{"compound": "uncovered (110) face of tungsten", "system": "surface W atom (bonded to 10 W, and to Cl of the adsorbate; 0.1 Å above the adsorbate-free surface's top heavy atom; one of 4 alike) beside intact adsorbed TaCl5, surface concentration Γ = 0.88 nm⁻²", "method": "RPBE ΔSCF on r2SCAN+rVV10 geometries", "remark": "its lab check passed, but had no case like this; partly dissociated, with a bond stretched by over 18%; at best metastable, as a reacted form is lower", "binding energy of the W 4f7/2 photoemission line (zero at the Fermi level, calibrated using one measured line) [eV]": 31.29, "W 4f7/2 chemical shift referenced to the substrate's own W 4f7/2 line [eV]": -0.11}